compound & symmetry & case & functional & remark & result \\
\hline
InGaS3 & Cm & Ti-for-Ga substitution (TiGa), doped with 16.7% titanium & optB88-vdW & - & total magnetic moment per cell 0.925 μB; highest spin moment of any atom 0.666 μB \\
Mg3Zn2O5 & I4/mmm & In substituting for Zn, 25% In & DFT (LDA) & doubtful & total magnetic moment per cell 0.001 μB; highest spin moment of any atom 0.000 μB \\
ordered In0.5Ga0.5S & P-6m2 & Mg-for-In substitution (MgIn), on 1 of 8 sublattice sites & DFT (LDA) & doubtful & total magnetic moment per cell 0.275 μB; highest spin moment of any atom 0.083 μB \\
LiH2N & P42/ncm & Mn substituting for Li, 25% Mn & r2SCAN+rVV10 & doubtful: the moment doesn't fit the electron count, so bands are partly filled on this k-mesh & total magnetic moment per cell 4.391 μB; highest spin moment of any atom 3.950 μB \\
ordered Ga0.625Al0.375Se & P3m1 & Si-for-Al substitution (SiAl) (site 2 of 3), on 1 of 12 sublattice sites & PBE+D3(BJ) & doubtful & total magnetic moment per cell 0.308 μB; highest spin moment of any atom 0.039 μB \\
ordered InP0.5As0.5 & R3m & Pb-for-In substitution (PbIn) (next to 1 As and 3 P), on 1 of 14 sublattice sites & PBEsol+D3(BJ) & doubtful & total magnetic moment per cell 0.221 μB; highest spin moment of any atom 0.015 μB \\
ordered Hf0.5Zr0.5S1.5Se0.5 & Pm & neutral S vacancy (VS) (site 3 of 3), cell size N_atoms = 24 & PBE+D3(BJ) & doubtful: the moment doesn't fit the electron count, so bands are partly filled on this k-mesh & total magnetic moment per cell 0.739 μB; highest spin moment of any atom 0.117 μB \\
Mg4SeTe3 & P-4m2 & Cl substituting for Se, 1 in 4 & PW91 & doubtful & total magnetic moment per cell 0.000 μB; highest spin moment of any atom 0.000 μB \\
ordered In0.25Ga0.75Se0.5S0.5 & P3m1 & As-for-Se substitution (AsSe) (site 2 of 2), on 1 of 8 sublattice sites & DFT (LDA) & doubtful & total magnetic moment per cell 0.001 μB; highest spin moment of any atom 0.000 μB \\
Y2Te2Se & - & As-for-Te substitution (AsTe) in a sheet, on 1 of 14 sublattice sites & HSE03 & doubtful & total magnetic moment per cell 1 μB \\
ordered In0.25Ga0.75Se0.75S0.25 & P3m1 & neutral Ga vacancy (VGa) (next to 1 Ga and 3 S), (0001) biaxial strain ε = +2% (indexed on the ordered crystal's axes), 32 atoms per cell & PBE+D4 & doubtful & total magnetic moment per cell 0.000 μB; highest spin moment of any atom 0.000 μB \\
SnSi4C5 & R3m & neutral H interstitial, 30-atom cell & DFT-PBE & doubtful & total magnetic moment per cell 0.491 μB; highest spin moment of any atom 0.033 μB \\